Simulation summary

kyanite-type Al2GeO5 in P-1 was studied in a fit to the RPA's screening (on r2SCAN's bands), where its inverse range of the screening equals 1.46 Å⁻¹. Within r2SCAN+rVV10 with independent particles and HSE06's gap, at long wavelengths, In2 P4 Sn1 Zn1 in I-42m is found to have a long-wave birefringence by independent particles of 0.011 and a long-wave refractive index by independent particles of 3.08. Within AMSET without the carriers' screening of phonons (r2SCAN's bands fitted to HSE06's, with spin-orbit coupling), KGaSb4 in Pnma is found to have a Seebeck coefficient with 10¹⁹ electrons per cm³ at 600 K by AMSET of -257 μV/K, a rate at which polar phonons scatter electrons in the pure crystal at 600 K of 28.0 per ps and a share of polar phonons in the pure crystal's scattering of electrons at 600 K of 80 %. Within r2SCAN meta-GGA, Ga3 Pd2 in P-3m1 (spin-unpolarized) is found to have a density of 8.63 g/cm³, a cohesive energy of 3.88 eV/atom and a states at Fermi level of 0.28 per eV per atom. BaSn2Bi in Cm was studied in r2SCAN+rVV10, where its width of the hyperbolic range of photon energy equals 0.00 eV, its chroma C* equals 2, its lightness L* equals 83, its redness a* equals 0.00, its yellowness b* equals 2 and its least plasma energy over polarisations equals 2.43 eV. Cu1 Ti1 V1 in P4/nmm was studied in r2SCAN meta-GGA, where its net moment equals 0.00 μB/atom. Within r2SCAN meta-GGA, As4 Cd1 Ga4 S1 in R3m is found to have a volume of 23.2 Å³/atom. Within HSE06 hybrid DFT, Cd1 In4 S1 Sb4 in R3m is found to have a calculated least direct gap of 0.24 eV. Within r2SCAN with the gap of HSE06, with independent particles, Hf1 In2 O5 in Pnma is found to have a highest principal refractive index at 532 nm of 2.15. Within Boltzmann equation in r2SCAN, Cu2 S1 Si1 Te3 Zn1 in Cm is found to have a share of the lattice thermal conductivity that is tunnelling between modes in r2SCAN at 300 K of 1.17 %, a ratio of the best direction's lattice thermal conductivity to the worst's at 300 K by the Boltzmann equation in r2SCAN of 1.17, a lattice thermal conductivity in its worst direction at 300 K by the Boltzmann equation in r2SCAN of 5.55 W/(m K), a mean width of the phonons, as a share of their frequency, in r2SCAN at 300 K of 1.7 % and a mean lattice thermal conductivity at 300 K by the Boltzmann equation in r2SCAN of 6.05 W/(m K). Ca1 Ge2 O5 in Pbam was studied in r2SCANh (remark: without LO-TO splitting), where its top optical phonon equals 811 cm-1. Within HSE06 hybrid DFT, Al1 Cu1 Mg2 Se4 in I-4 is found to have an energy of formation of -1.10 eV/atom.